Computed values

We ran harmonic transition-state theory on optB88-vdW//rev-vdW-DF2 on the reaction H2O2* → 2 OH* on Mo(110) precovered with 8.9 Cl per nm² (1.12 nm² cell) (remark: the same calculation in rev-vdW-DF2 missed its lab check on clean surfaces' barriers; the barrier may be too high, as the path starts above the reactants' lowest state; the layer rearranges into a higher form than its reference, and a lower one may exist; the saddle is mainly another motion than the bond's breaking) and found that its log₁₀ of the reaction probability per gas-surface collision at 300 °C, without blocking by the layer is -9.6. When the surface reaction HCOOH_ads → COOH_ads + H_ads on Rh(111) with 3.0 × 10¹⁴ cm⁻² of preadsorbed PF$_{3}$ (A = 1.01 nm²) is calculated with harmonic transition-state theory on optB88-vdW//rev-vdW-DF2 (remark: the same calculation in rev-vdW-DF2 missed its lab check on clean surfaces' barriers; any barrier to entering the layer is left out), the log₁₀ of the reaction probability per gas-surface collision at 300 °C, without blocking by the layer is -0.4. When the surface reaction (CH$_{3}$)$_{3}$CNH$_{2}$_ads → CH$_{3}$C(CH$_{2}$)(CH$_{3}$)NH$_{2}$_ads + H_ads on Ru(0001) with 4.9 × 10¹⁴ cm⁻² of preadsorbed C$_{2}$H$_{5}$ (A = 1.02 nm²) is calculated with harmonic transition-state theory on optB88-vdW//rev-vdW-DF2 (remark: the same calculation in rev-vdW-DF2 missed its lab check on clean surfaces' barriers; the layer has a lower arrangement that the search missed; the layer rearranges into a higher form than its reference, and a lower one may exist; the search may have missed a lower arrangement of the layer; any barrier to entering the layer is left out; may be too fast, as any rise to the separated fragments isn't counted), the log₁₀ of the reaction probability per gas-surface collision at 300 °C, without blocking by the layer is -6.0. We ran harmonic transition-state theory on optB88-vdW//rev-vdW-DF2 on the reaction Ir(EtCp)(CO)2* → Ir(cyclo[C(CHCH3)CHCHCHCH])(CO)2* + H* on Ir(111) precovered with 5.6 NH per nm² (A = 1.61 nm²) (remark: the same calculation in rev-vdW-DF2 missed its lab check on clean surfaces' barriers; the layer has a lower arrangement that the search missed; the layer rearranges into a higher form than its reference, and a lower one may exist; the search may have missed a lower arrangement of the layer; may be too fast, as any rise to the separated fragments isn't counted) and found that its log₁₀ of the reaction probability per gas-surface collision at 300 °C, without blocking by the layer is 0.0. When the reaction Cu(hfac)2* → Cu(hfac)* + hfac* on Al-terminated θ-CuAl2(001) precovered with 1.6 CH3CH(CH2)CH3 per nm² (1.83 nm² cell, hfac: hexafluoroacetylacetonate) is calculated with harmonic transition-state theory on optB88-vdW//rev-vdW-DF2 (remark: the same calculation in rev-vdW-DF2 missed its lab check on clean surfaces' barriers; the layer has a lower arrangement that the search missed; the saddle has no imaginary mode on a rigid slab; the surface itself rearranges; may be too fast, as any rise to the separated fragments isn't counted), the log₁₀ of the reaction probability per gas-surface collision at 300 °C, without blocking by the layer is 0.0. When the reaction Ti(N(CH3)2)2Cl2* → Ti(CH3NCH2)(N(CH3)2)Cl2* + H* on Si-terminated C54-TiSi2(111) precovered with 7.3 CH3 per nm² (1.36 nm² cell) is calculated with harmonic transition-state theory on optB88-vdW//rev-vdW-DF2 (remark: the same calculation in rev-vdW-DF2 missed its lab check on clean surfaces' barriers; the layer has a lower arrangement that the search missed; the surface itself rearranges; counts from the reactant's rearranged layer; may include a further rebuilding of the surface; may be too fast, as any rise to the separated fragments isn't counted), the log₁₀ of the reaction probability per gas-surface collision at 300 °C, without blocking by the layer is -12.8. When Si$_{3}$H$_{8}$* → SiH$_{3}$SiHSiH$_{3}$* + H* on Br-precovered, Si-terminated TaSi$_{2}$(10$\bar{1}$2) (7.9 Br/nm²) (A = 1.53 nm²) is calculated with harmonic transition-state theory on RPBE//rev-vdW-DF2 (remark: the layer has a lower arrangement that the search missed; the surface itself rearranges; the layer rearranges into a higher form than its reference, and a lower one may exist; may include a further rebuilding of the surface; only an estimate, as no saddle converged), the log₁₀ of the reaction probability per gas-surface collision at 300 °C, without blocking by the layer is -31.2. When the reaction AlH2(Cp)* → AlH(Cp)* + H* on Al-terminated NiAl(100) is calculated with harmonic transition-state theory on optB88-vdW//rev-vdW-DF2 (remark: the same calculation in rev-vdW-DF2 missed its lab check on barriers), the common logarithm of the reaction probability per molecule striking the surface from the gas at 300 °C is 0.0. When SiH$_{4}$* → SiH$_{3}$* + H* on Cl-precovered, Si-terminated NbSi$_{2}$(10$\bar{1}$2) (9.1 Cl/nm²) (A = 1.53 nm²) is calculated with harmonic transition-state theory on RPBE//rev-vdW-DF2 (remark: the layer has a lower arrangement that the search missed; the surface itself rearranges; the layer rearranges into a higher form than its reference, and a lower one may exist; the search may have missed a lower arrangement of the layer; may include a further rebuilding of the surface; the barrier may be far too high, as the top wasn't joined to the reactant; any barrier to entering the layer is left out; no saddle, as the path falls straight to the products), the log₁₀ of the reaction probability per gas-surface collision at 300 °C, without blocking by the layer is -11.3. When Cl transfer to the surface (WO$_{2}$Cl$_{2}$* → WO$_{2}$Cl* + Cl*) on the Si-terminated (112) slab of tetragonal WSi$_{2}$ with a preadsorbed I layer of 5.6 atoms nm⁻² (A = 1.24 nm²) is calculated with harmonic transition-state theory on r²SCAN+rVV10//rev-vdW-DF2 (remark: the same calculation in rev-vdW-DF2 missed its lab check on clean surfaces' barriers; the saddle has no imaginary mode on a rigid slab; the surface itself rearranges; counts from the reactant's rearranged layer; the top may be too high, as its layer is in a higher form than the reactant's; may include a further rebuilding of the surface; may be too fast, as any rise to the separated fragments isn't counted), the log₁₀ of the reaction probability per gas-surface collision at 300 °C, without blocking by the layer is 0.0.